Calculated properties

1. LuVIr2Sb2 (space group I-42d): hybrid DFT (HSE06) magnetic moment 0.00 μ_B/atom
2. SiB4As3 (space group P-43m): DFT (r2SCAN) magnetic moment 0.00 μ_B/atom
3. BaAg8 (space group Imm2): DFT (r2SCAN) magnetic moment 0.00 μ_B/atom
4. Sc3TaC3O (space group R3m): DFT (r2SCAN) magnetic moment 0.00 μ_B/atom
5. TmHO (space group R-3m): DFT (r2SCAN) (remark: 4f moments left out) magnetic moment 0.00 μ_B/atom
6. Nb4C3S (space group P63/mmc): DFT (r2SCAN) magnetic moment 0.00 μ_B/atom
7. (OF2)(CF4) (space group Cmm2): HSE06+D3 magnetic moment 0.00 μ_B/atom
8. KB6 (space group Pm-3m): DFT (r2SCAN) magnetic moment 0.00 μ_B/atom
9. Hg3MoO6 (space group R-3): DFT (r2SCAN) magnetic moment 0.00 μ_B/atom
10. La2RuIrO7 (space group Imma): SCAN magnetic moment 0.00 μ_B/atom
11. NiPt3H2 (space group P-3m1): DFT (r2SCAN) magnetic moment 0.00 μ_B/atom
12. Cd4TeS3 (space group P-4m2): DFT (r2SCAN) magnetic moment 0.00 μ_B/atom